* Rb2S5TiZr in Cmc21: r2SCAN+rVV10 nearest-neighbour Ti–S distance 2.14 Å, nearest-neighbour Zr–S distance 2.32 Å, nearest-neighbour Rb–S distance 3.23 Å
* C4Er2Mn in P-1: r²SCAN compression modulus 135 GPa